Computed values

HSE predicts that Cu3Ge (space group I4/mmm) (remark: doubtful: it includes the strain energy of another functional's geometry) has a ΔEf of -0.01 eV/atom.
r²SCAN predicts that B2NP (space group P3m1, #156) has a ΔEf of -0.32 eV/atom.
HSE gives La2PtCu (space group Amm2, #38) (remark: doubtful: it includes the strain energy of another functional's geometry) a ΔEf of -0.72 eV/atom.
GGA-PBEsol predicts that HfTi4VN6 (space group P4/mmm, #123) has a ΔEf of -1.76 eV/atom.
GGA-PBEsol gives NbMn4Al (space group F-43m, #216) a ΔEf of -0.24 eV/atom.
r²SCAN gives RuTi3CN (space group Amm2, #38) a ΔEf of -0.84 eV/atom.
MACE-MPA-0 (machine-learned potential) gives AgAlGeO4 (space group I-4, #82) a ΔEf of -1.94 eV/atom.
LDA gives ordered Mg0.2Cd0.8Te (space group I-4, #82) (remark: doubtful: it includes the strain energy of another functional's geometry) a ΔEf of -0.46 eV/atom.
HSE gives Ca3SeO6 (space group R-3, #148) a ΔEf of -2.18 eV/atom.
rev-vdW-DF2 gives AgNCO (space group P21/m, #11) a ΔEf of -0.29 eV/atom. Measurements on it find a formation enthalpy of -21.1 kcal/mol, or -0.229 eV/atom (cyanate, 298 K).
HSE predicts that Rh4Bi4SeS3 (space group R3, #146) has a ΔEf of -0.59 eV/atom.
HSE gives LaGa2AlSb4 (space group C2/m, #12) a ΔEf of -0.23 eV/atom.
rVV10 gives AgIn2SnBi (space group P3m1, #156) a ΔEf of 0.06 eV/atom.
AM05 gives Zr2Sn (space group I4/mcm) a ΔEf of -0.50 eV/atom.
optB88-vdW gives AlLaSn (space group P63/mmc) (remark: doubtful: it includes the strain energy of another functional's geometry) a ΔEf of -0.57 eV/atom.
HSE predicts that TiW3 (space group Fm-3m, #225) (remark: doubtful: it includes the strain energy of another functional's geometry) has a ΔEf of -0.02 eV/atom.